First-principles data

When polar orthorhombic (Pca21) HfO<sub>2</sub> with Lu on 6.25% of the cation sites and compensating vacancies on 1.56% of the O sites ((001) epitaxial film, -2% biaxial strain, alloy modeled by one Hf<sub>30</sub>Lu<sub>2</sub>O<sub>63</sub> SQS) is calculated with r2SCAN+rVV10, the average Born effective charge of Lu is 3.86 e, the average Born effective charge of Hf is 5.18 e and the average Born effective charge of O is -2.59 e.